| formula | symmetry | case | theory | result |
|---|---|---|---|---|
| FH2O2Y | Pmmn | - | r2SCAN+rVV10 | E_f -2.7 eV atom⁻¹ |
| LaSb2Zn2 | P-3m1 | NSP calculation | r²SCAN | elastic shear modulus 22 GPa; Young's modulus of elasticity 60 GPa |